Calculated properties

monoclinic HfNb$_{4}$ (No. 12)
functional: HSE06
atomic volume: 18.7 Å³ per atom

CsRbGeCl4 (I4mm), -1% uniaxial strain along [110]
functional: PET-MAD-S 1.6 (machine-learned potential)
lowest Γ-point phonon frequency excluding acoustic modes (imaginary reported as negative): -106.8 cm^-1

Mg3Pd2In (P4/mmm)
functional: r²SCAN
theoretical band-gap energy: 0.00 eV

ScGa2Al2N5 (R3m), -0.5% biaxial strain in the (0001) plane
functional: r²SCAN
remark: without LO-TO splitting
maximum zone-center phonon frequency (no LO-TO splitting): 811 cm^-1

cubic RbBaHgBi (No. 216), on the lattice of KBaHgBi
functional: HSEsol
theoretical band-gap energy: 0.96 eV

tetragonal AgAl$_{3}$As$_{2}$Se$_{2}$ (No. 115)
functional: PET-OMAD-S (machine-learned potential)
remark: without LO-TO splitting
maximum zone-center phonon frequency (no LO-TO splitting): 388 cm^-1

orthorhombic CdBe$_{2}$S$_{2}$Se (No. 44)
functional: PBEsol+U
remark: doubtful
hole effective mass (harmonic mean over directions): 0.735 m_0

AgZnVS3O (P1)
functional: PBEsol
remark: doubtful
⟨ε$_{∞}$⟩: 8.066
mean long-wavelength refractive index: 2.840

monoclinic YScAlN$_{3}$ (No. 12)
functional: r²SCAN+SOC
heat of formation: -1.67 eV per atom

trigonal Zn$_{2}$Cd$_{4}$SeTe$_{5}$ (No. 156), +3% biaxial strain in the (0001) plane
functional: HSE06
ε$_{zz}$ (z normal to the (0001) plane): -2.034 %

rhombohedral RbRhSe$_{2}$ (No. 160)
functional: PBEsol on HSE06 bands with spin–orbit coupling
directionally averaged electron mobility at 300 K: 205.1 cm² V⁻¹ s⁻¹
300 K electron mobility parallel to the basal plane: 259.6 cm² V⁻¹ s⁻¹
μ$_{n}$ (∥ c, T = 300 K): 96.28 cm² V⁻¹ s⁻¹

K2PRb (#225)
functional: MACE-MPA-0 (machine-learned potential)
VRH shear modulus G: 10.04 GPa
Hill Young's modulus E$_{H}$: 26.56 GPa
elastic stiffness coefficient c$_{11}$: 32.59 GPa
elastic stiffness coefficient c$_{12}$: 21.09 GPa
elastic stiffness coefficient c$_{44}$: 14.59 GPa
isotropic Poisson ratio (VRH): 0.322

orthorhombic Ca$_{2}$Ag$_{5}$AuGa$_{4}$ (No. 71)
functional: r²SCAN+SOC
D(E) averaged from about 0.4 eV below to about 0.4 eV above E$_{F}$: 0.339 states/eV per atom
mixing energy relative to CaAg$_{3}$Ga$_{2}$ and CaAu$_{3}$Ga$_{2}$ in the Cmmm structure: -5.523 meV per atom

orthorhombic PbSeS (No. 46)
functional: TPSS
remark: doubtful: the cell and its end members may not have kept one structure
mixing energy relative to PbSe$_{2}$ and PbS$_{2}$ in the I4/mcm structure: 14.54 meV per atom

TaCo2B2 (I4/mmm)
functional: SevenNet-l3i5 (machine-learned potential)
VRH shear modulus G: 106.8 GPa
Hill Young's modulus E$_{H}$: 286.0 GPa
elastic stiffness coefficient c$_{11}$: 404.3 GPa
elastic stiffness coefficient c$_{12}$: 247.8 GPa
elastic stiffness coefficient c$_{13}$: 229.7 GPa
elastic stiffness coefficient c$_{33}$: 433.5 GPa

tetragonal LiCuSc$_{2}$Se$_{4}$ (No. 121)
functional: HSE12
lowest Γ-point phonon frequency excluding acoustic modes (imaginary reported as negative): 61.11 cm^-1